DFT results

r²SCAN predicts that La2NiGa6 (space group Fm-3m, No. 225) has a mean atomic volume of 19.7 Å³/atom.
PET-OMat-S (machine-learned potential) predicts that Mn6Fe5Ge (space group Cmmm, No. 65) has a Voigt–Reuss–Hill shear modulus of 73.25 GPa, an E_VRH of 191.4 GPa, a highest zone-center phonon frequency of the computed cell of 312.9 cm^-1, a Poisson's ratio (Hill) of 0.307, an aggregate compressional wave velocity VP of 5.658 km s⁻¹ and a polycrystalline shear wave velocity of 2.988 km s⁻¹.
r2SCAN+rVV10 predicts that NaAg3TiSe4 (space group P-43m, No. 215) has a calculated maximum bandgap in the neighbourhood of the Fermi energy of 1.523 eV and a calculated gap between the highest occupied and lowest unoccupied levels of 1.523 eV.
r²SCAN predicts that P substituting for S (site 1 of 2) in Ag2Ga2S3Te (space group C2) (1 in 12) has a substitution energy E_sub of 1.65 eV.
r²SCAN gives the (10-11) surface of Cs3Bi2Cl9 (space group P321) (10.8 Å film) (remark: doubtful: it includes the strain energy of another functional's geometry) a surface energy γ of 0.12 J m⁻².
HSE predicts that the (100) surface plane of La4GaSb (space group C2/c, No. 15) (film 8.2 angstroms in thickness) has a calculated band gap of 0.00 eV.
HLE17 predicts that a neutral N vacancy (next to 3 Sc and 3 Y) in YScN2 (space group P-3m1) (48-atom cell) (remark: doubtful) has a net spin magnetisation per cell of 0.006 Bohr magnetons and a maximum site-projected spin moment of 0.000 Bohr magnetons.
rev-vdW-DF2 predicts that the (100) surface plane of BaMgAl2Si (space group Imm2, No. 44) (film 9.0 angstroms in thickness) (remark: doubtful: it includes the strain energy of another functional's geometry) has a surface energy γ of 0.82 J m⁻².
GGA-PBEsol gives the (110) surface of CrRh (space group P4/mmm) (7.4 Å film) (remark: doubtful) a magnetic moment per atom of 0.39 μB/atom.
GGA-PBEsol gives Sc2Mn2FeCo3C2 (space group Fmmm, No. 69) an E_VRH of 267.0 GPa, a highest zone-center phonon frequency of the computed cell of 724.7 cm^-1, a Poisson's ratio (Hill) of 0.291, an aggregate compressional wave velocity VP of 7.111 km s⁻¹, a polycrystalline shear wave velocity of 3.864 km s⁻¹ and an elastic-constant Debye temperature TD of 578.1 K.
HSE gives the (100) surface of Au4Ag3Sn2 (space group C2/m) (4.4 Å film) (remark: doubtful) a D(E) averaged from about 0.2 eV below to about 0.2 eV above EF of 0.453 states/eV per atom.
PET-OMat-S (machine-learned potential) gives Ag2CdSiSSe3 (space group Cm, No. 8) an E_form of -0.38 eV atom⁻¹.
r2SCAN+SOC predicts that a Pb atom occupying a Ta lattice site (PbTa) in TaMoN (space group P4/nmm, No. 129) (substituted fraction x = 1/8) has a substitution energy E_sub of 6.25 eV.
r²SCAN predicts that the (001) surface of Cr2As (space group P4/nmm) (18.7 Å film) has a D(E) averaged from about 0.2 eV below to about 0.2 eV above EF of 0.957 states/eV per atom, a spin polarization near EF of 56.54 % and a maximum site-projected spin moment of 3.875 Bohr magnetons.
r²SCAN predicts that the (001) surface of NbRh8 (space group I4/mmm) (5.7 Å film) has an electron work function of 4.77 eV.
HSE gives Ba2Ca2Ag4Te3SF4 (space group I4mm) a mean atomic volume of 22.3 Å³/atom.